Calculated properties

| compound | space group | functional | mixing energy relative to GaAlBSb3 and InAlBSb3 in the Cm structure [meV/atom] |
|---|---|---|---|
| ordered In0.5Ga0.5AlBSb3 | P1 | GGA-PBEsol | 1.581 |